Computed values

α-quartz SiO2 (P3221), interstitial Pt, charge +2, atom: O with 2 Si at 1.69 Å and 1 Pt at 2.00 Å, 2.0 Å from the defect by DFT-r2SCAN => Bader charge of O (ground state) -1.43 e, change in the Bader charge of O (from the perfect crystal) 0.19 e
hydroxylated m-HfO$_{2}$($\bar{1}$11) with terminal and bridging OH coverages of 2.3 and 2.3 nm⁻², surface O atom (bonded to 3 Hf, and to Hf of the adsorbate; 1.3 Å below the adsorbate-free surface's top heavy atom) beside the adsorbed product of the step O-H* + Hf(OMe)4 → O-Hf(OMe)3* + MeOH, adsorption density 0.76 nm⁻² by r2SCAN on r2SCAN+rVV10 geometries (remark: the product may have lower forms) => Bader charge of O (ground state) -1.36 e, Bader charge of O (with the core hole, counting its charge) -0.82 e
non-crystalline Al$_{2}$O$_{3}$ carrying 7.2 OH per nm² of surface, surface O atom (bonded to H and Al, and to B of the adsorbate; 0.5 Å below the adsorbate-free surface's top heavy atom) beside reacted B2H6 (rearranged), adsorption density 0.90 nm⁻² by r2SCAN on r2SCAN+rVV10 geometries (remark: one small patch, and a learned potential made the glass; the surface is metastable, as it has a lower form; other products may be lower) => Bader charge of O (ground state) -1.48 e, Bader charge of O (with the core hole, counting its charge) -0.91 e